DFT results

| Formula | Symmetry | Case | Functional | Remark | Result |
|---|---|---|---|---|---|
| half-Heusler TiRhSb | - | - | HSE06 | - | theoretical least direct gap 2.38 eV |
| AgGeIO6 | P312, trigonal | - | r2SCAN+rVV10 | - | shear modulus 34 GPa; Young's modulus 92 GPa |
| Co3Ru | P-6m2 | - | PBEsol+DMFT at 600 K with a fixed double counting | - | magnetic ions' share of the states at the poorer edge of the gap by DMFT, taken as 0 if there is no gap or a wide band sets it 0.00 % |
| Zn3HfO5 | Pbcm, orthorhombic | - | r²SCAN | - | volume 12.1 Å³ per atom |
| MnFeAs2 | Pmn2_1, orthorhombic | - | r²SCAN | - | density 6.98 g/cm³; cohesive energy 3.63 eV/atom; states at Fermi level 0.287 per eV per atom |
| La2TbTiO6 | P2_1/c, monoclinic | - | r2SCAN+U | 4f levels left out | theoretical band gap 1.54 eV |
| GaGe3N5 | Pm, monoclinic | no spin | r²SCAN | - | formation energy -0.23 eV per atom |
| w-aluminium nitride | - | - | r²SCAN | - | magnetic moment 0.00 μB per atom |
| Zn3InAlN4 | Pbca, orthorhombic | - | r²SCAN | - | magnetic moment 0.00 μB per atom |
| ZrTi2Mn3 | R3m | (21-31) surface | r²SCAN | - | surface energy 1.98 J/m² |
| Ta2NbMn3 | P-3m1 | - | r²SCAN | - | volume 14.2 Å³ per atom |
| MgPdBi2 | Amm2, orthorhombic | - | r2SCAN+rVV10 | - | formation energy -0.21 eV per atom |